Calculated properties

In the lab, SiO2 (amorphous) shows a mean surface energy of 0.26 J/m² (296 K, total surface energy (enthalpy), heat of solution). With DFT-PBE, we obtain for the (001) surface plane of α-cristobalite SiO2 (space group No. 92) (slab thickness = 8.9 Å) a surface energy γ of 1.88 J m-2.
Experiment gives Mo (Im-3m) a mean surface energy of 1.96 J/m² (solid at melting point). With SCAN, we obtain for the (001) surface plane of body-centered cubic Mo (slab thickness = 11.0 Å) (remark: doubtful: it includes the strain energy of another functional's geometry) a surface energy γ of 3.57 J m-2.
Calculations on the (100) surface of SnGeO4 (space group Cmmm) (6.5 Å film) with DFT (LDA) (remark: doubtful: it includes the strain energy of another functional's geometry) yield a surface energy γ of 1.24 J m-2.
Calculations on the (10-10) surface plane of hcp Hf (space group No. 194) (slab thickness = 5.5 Å) with DFT-PBEsol yield a surface energy γ of 2.05 J m-2.
Calculations on the (101) surface plane of LaRu2P2 (space group No. 139) (slab thickness = 11.3 Å) with PBE+rVV10L (remark: doubtful: it includes the strain energy of another functional's geometry) yield a surface energy γ of 1.77 J m-2.
Calculations on the (001) surface of KNaTe (space group Pnma) (4.6 Å film) with DFT (r2SCAN) yield a surface energy γ of 0.26 J m-2.
Calculations on the (10-10) surface plane of wurtzite BP (slab thickness = 16.5 Å) with PBE+D4 (remark: doubtful: it includes the strain energy of another functional's geometry) yield a surface energy γ of 1.93 J m-2.
With DFT-PBE, we obtain for the (10-10) surface of WN (space group P63mc) (5.0 Å film) (remark: doubtful: it includes the strain energy of another functional's geometry) a surface energy γ of 0.94 J m-2.
With DFT-PBE, we obtain for the (100) surface plane of RbNiFeAs2 (space group No. 119) (slab thickness = 3.8 Å) (remark: doubtful) a surface energy γ of 0.83 J m-2.
With PBEsol+D3(BJ), we obtain for the (11-20) surface plane of S (space group No. 221) (slab thickness = 8.9 Å) (remark: doubtful: it includes the strain energy of another functional's geometry) a surface energy γ of 0.70 J m-2.
Calculations on the (010) surface of Si2P2S (space group Cmc21) (6.3 Å film) with DFT-PBE (remark: doubtful: it includes the strain energy of another functional's geometry) yield a surface energy γ of 0.21 J m-2.
With DFT (r2SCAN), we obtain for the (111) surface plane of CoAl3 (space group No. 221) (slab thickness = 13.0 Å) (remark: doubtful: it includes the strain energy of another functional's geometry) a surface energy γ of 0.94 J m-2.